First-principles data

Q: What does DD-RSH-CAM give for a lanthanum substitutional on germanium (La_Ge) in rutile germanium dioxide (remark: a charge may not be stable; less sure for a partly filled d or f shell; the host's gap may be too wide; this method missed its lab check)?
A: The (+/0) CTL above the VBM is 1.38 eV, the (+/0) CTL below the CBM is 3.81 eV, the (0/-) CTL above the VBM is 1.70 eV and the (0/-) CTL below the CBM is 3.49 eV.

Task: estimate the r2SCAN result for a vacancy of Ga next to interstitial H in β-Ga2O3 (C2/m) (on the Ga site with 4 O neighbours at a mean 1.84 Å, net spin 1 μB at charge +1 and 2 μB at charge 0, in a metastable form at charge +1) (remark: may be a broken-symmetry spin state; one charge is never the lowest (negative U); the spin is unsure; this method missed its lab check).
Answer: (+/0) CTL above the VBM 0.15 eV and (+/0) CTL below the CBM 2.87 eV

Q: What does dielectric-dependent range-separated hybrid r²SCAN give for silicon atom replacing tungsten next to a missing sulfur atom in a free-standing 2H-WS₂ monolayer (remark: such values missed their lab check)?
A: The (-/2-) CTL above the VBM is 3.00 eV, the (-/2-) CTL below the CBM is -0.07 eV and the position of the -1/-2 defect transition level relative to E_vac is -3.43 eV.

Q: What does HSE06 give for a germanium substitutional on sulfur (Ge_S) in galena (lead sulfide) (Fm-3m, cubic) (remark: spin-orbit coupling matters here, and is left out; a charge may not be stable; a lower state may be missing; this method missed its lab check)?
A: The (2+/-) CTL above the VBM is 0.08 eV and the (2+/-) CTL below the CBM is 0.72 eV.

Q: What does DD-r²SCAN give for a vacancy of S in zinc-blende ZnS (F-43m) (net spin 0 μB at charge +2 and 1 μB at charge +1) (remark: one charge is never the lowest (negative U))?
A: The (2+/+) CTL above the VBM is 2.30 eV and the (2+/+) CTL below the CBM is 1.64 eV.

Q: What does HSE06 give for the magnesium-sulfur pair (Mg_C–S_C) in diamond (carbon) (most stable geometry for each charge state)?
A: The (+/0) CTL above the VBM is 1.04 eV, the d(E_T − E_V)/dp, +1/0 level is 5 meV/GPa and the pressure coefficient of the energy separation from the (+1/0) level up to the CBM is 1 meV/GPa.

Q: What does r2SCAN give for P on Si's site in ZrSiO4 (I41/amd) (net spin 1 μB at charge -2 and 0 μB at charge -3, in a metastable form at charge -2) (remark: it has rearranged away from the named sites; one charge is never the lowest (negative U); this method missed its lab check)?
A: The (2-/3-) CTL above the VBM is 4.20 eV and the (2-/3-) CTL below the CBM is 1.03 eV.

Q: What does DD-RSH-CAM give for Nb on Al's site in Al7BN8 (Cm) (an ordered alloy, on the 4b site with 4 N neighbours at a mean 1.90 Å) (remark: less sure for a partly filled d or f shell; the carriers may be the host's own; a charge may not be stable)?
A: The (-/2-) CTL above the VBM is 5.07 eV and the (-/2-) CTL below the CBM is 0.82 eV.

Task: estimate the DD-r²SCAN result for the carbon-germanium pair (C_O–Ge_Si) in α-quartz silica (P3₂21, trigonal) (most stable geometry for each charge state) (remark: its two charges lie on unlike sites or axes; not checked against measurements).
Answer: (-/2-) CTL above the VBM 7.73 eV, d(E_T − E_V)/dp, -1/-2 level -21 meV/GPa and pressure coefficient of the energy separation from the (-1/-2) level up to the CBM 150 meV/GPa

Task: estimate the DD-r²SCAN result for the carbon-yttrium pair (C_O–Y_Zr) in HZO (Pc, monoclinic) (chemically ordered alloy, most stable configuration at every charge state) (remark: its two charges lie on unlike sites or axes; not checked against measurements).
Answer: (+/-) CTL above the VBM 3.65 eV, d(E_T − E_V)/dp, +1/-1 level 2 meV/GPa and pressure coefficient of the energy separation from the (+1/-1) level up to the CBM 11 meV/GPa

Task: estimate the HSE06 result for B on Mg's site next to Na on Mg's site in MgO (Fm-3m) (in its lowest form at each charge) (remark: not checked against measurements).
Answer: (0/-) CTL above the VBM 6.33 eV, d(E_T − E_V)/dp, 0/-1 level 4 meV/GPa and pressure coefficient of the energy separation from the (0/-1) level up to the CBM 61 meV/GPa

Q: What does DD-RSH-CAM give for an iron interstitial (Feᵢ) in ferroelectric lithium tantalate (remark: a lower state may be missing; less sure for a partly filled d or f shell; the guest may have taken a host atom's site; this method missed its lab check)?
A: The (5+/3+) CTL above the VBM is 1.04 eV, the (5+/3+) CTL below the CBM is 5.51 eV, the (3+/2+) CTL above the VBM is 4.24 eV, the (3+/2+) CTL below the CBM is 2.30 eV, the (2+/+) CTL above the VBM is 5.96 eV and the (2+/+) CTL below the CBM is 0.58 eV.

Q: What does DD-r²SCAN give for a cobalt substitutional on tin (Co_Sn) in rutile tin dioxide (P4₂/mnm, tetragonal) (most stable geometry for each charge state) (remark: the spin is unsure; not checked against measurements)?
A: The (+/0) CTL above the VBM is 0.51 eV, the d(E_T − E_V)/dp, +1/0 level is -1 meV/GPa and the pressure coefficient of the energy separation from the (+1/0) level up to the CBM is 55 meV/GPa.

Task: estimate the HISS result for the niobium-silicon pair (Nb_Hf–Si_Hf) in baddeleyite-type hafnium oxide (overall spin moment 1 μB when the defect charge is -2, 2 μB when it is -3) (remark: may be a broken-symmetry spin state; the pair isn't bound at some charges; this method missed its lab check).
Answer: (2-/3-) CTL above the VBM 6.06 eV and (2-/3-) CTL below the CBM 0.51 eV

Task: estimate the r2SCAN result for As on O's site in monoclinic ZrO2 (P21/c) (on the O site with 3 Zr neighbours at a mean 2.09 Å, net spin 1 μB at charge +2 and 0 μB at charge +1) (remark: it has rearranged away from the named sites; one charge is never the lowest (negative U); this method missed its lab check).
Answer: (2+/+) CTL above the VBM 2.06 eV and (2+/+) CTL below the CBM 2.09 eV

Task: estimate the DD-RSH-CAM result for a tantalum substitutional on zinc (Ta_Zn) in MgZn₇Se₈ (F-43m, cubic) (ordered compound, not a random alloy, Wyckoff site 4b, 4 × Se at d_avg = 2.47 Å) (remark: spin-orbit coupling matters here, and is left out; less sure for a partly filled d or f shell).
Answer: (3+/2+) CTL above the VBM 0.62 eV, (3+/2+) CTL below the CBM 2.58 eV, (2+/+) CTL above the VBM 1.13 eV, (2+/+) CTL below the CBM 2.07 eV, (+/0) CTL above the VBM 2.91 eV and (+/0) CTL below the CBM 0.29 eV